crystal; symmetry; case; theory; surface energy γ [J/m2]
PbLi2Rb2O4; C2/m, no. 12; (010)-oriented surface, 3.4 Å thick layer; MACE-MPA-0 (machine-learned potential); 0.56